Calculated properties

According to PET-OMAD-S (machine-learned potential), WTiO4 [Pmn21] (-1% biaxial strain in the (001) plane) has a volume of 10.6 Å³/atom.
At the PBEsol level, Hf2AuAl3 [R-3m] shows a density of electronic states g(E) within roughly 0.2 eV on either side of the Fermi level of 0.677 states/eV per atom.
According to MACE-MPA-0 (machine-learned potential), RuCoNiAl6 [P3m1] has a volume of 15.7 Å³/atom.
At the PET-OMat-S (machine-learned potential) level, ordered In0.5Al0.5P0.5Sb0.5 [P3m1] (+2% biaxial strain in the (10-10) plane, other dimensions held) shows an E_strain of 7.975 meV per atom and a mean in-plane stress (negative in compression) of 2.201 GPa.
According to r²SCAN, GeSe (germanium monoselenide) [P6_3/mmc] has a density of electronic states g(E) within roughly 0.2 eV on either side of the Fermi level of 0.126 states/eV per atom.
According to mBJ, Tl2SiF6 (thallium(I) hexafluorosilicate) [Fm-3m] has a calculated minimum direct band gap of 6.493 eV.
According to PET-OMat-S (machine-learned potential), Mo3Ir [Pm-3n] (-0.75% biaxial strain in the (110) plane) has a volume of 15.4 Å³/atom.
At the PET-OMat-S (machine-learned potential) level, normal spinel magnesium orthotitanate shows a Voigt–Reuss–Hill shear modulus of 71.72 GPa, a Young's modulus (Voigt–Reuss–Hill average) of 185.3 GPa, an elastic modulus C11 of 227.1 GPa, an elastic modulus C12 of 109.2 GPa, an elastic modulus C44 of 81.77 GPa and a Hill-averaged Poisson ratio of 0.292.
According to r²SCAN, Ti5CN4 [R-3m] (remark: doubtful: it includes the strain energy of another functional's geometry) has an enthalpy of formation of -1.81 eV per atom.
According to vdW-DF-cx, ordered Cs0.5Rb0.5Cl [P-3m1] (+1% biaxial strain in the (0001) plane) has an E_strain of 0.615 meV per atom and a mean in-plane stress (negative in compression) of 0.261 GPa.
According to LDA, LiCaGa [P-6m2] (-2.4% biaxial strain in the (0001) plane, other dimensions held) has a calculated bandgap energy of 0.00 eV.
According to GFN1-xTB (tight binding), In6P5As [Pm] has a volume of 26.8 Å³/atom.
According to GFN1-xTB (tight binding), Ag4Cl3Br [P4/mmm] has a volume of 19.9 Å³/atom.
According to LDA (VWN), Fe2PtPd [Cmmm] (at 4 GPa) has a density of electronic states g(E) within roughly 0.2 eV on either side of the Fermi level of 0.670 states/eV per atom, a mean magnitude of the group velocity on the Fermi surface of 4.200 10⁵ m/s, a spin polarization near the Fermi level of -39.41 % and a largest local spin magnetic moment μ_spin of 2.806 Bohr magnetons.
At the PBEsol+D3(BJ) level, AlBN2 [R3m] shows a calculated bandgap energy of 3.01 eV.
At the MACE-MPA-0 (machine-learned potential) level, MnFe2Co4Ni5 [Pmmm] (+3.6% uniaxial strain along [001]) shows a volume of 11.4 Å³/atom.